First-principles data

compound	case	method	remark	result
Si2H6* → 2 SiH3* on O-precovered Ru(0001) (5.9 O/nm²)	1.02 nm² cell	harmonic transition-state theory on RPBE//rev-vdW-DF2	an adsorbate has partly split; it may split as it lands	base-10 logarithm of the forward reaction rate constant in s⁻¹ at 200 °C 7.4; base-10 logarithm of the forward reaction rate constant in s⁻¹ at 300 °C 8.4; base-10 logarithm of the forward reaction rate constant in s⁻¹ at 400 °C 9.1
splitting of surface-bound BBr into adsorbed boron and bromine atoms on Mo(110)	-	harmonic transition-state theory on r²SCAN+rVV10//rev-vdW-DF2	the same calculation in rev-vdW-DF2 missed its lab check on barriers	base-10 logarithm of the forward reaction rate constant in s⁻¹ at 200 °C 11.8; base-10 logarithm of the forward reaction rate constant in s⁻¹ at 300 °C 11.9; base-10 logarithm of the forward reaction rate constant in s⁻¹ at 400 °C 11.9; log10 of the reverse rate constant in s⁻¹ at 300 °C, per site at unit coverages 3.5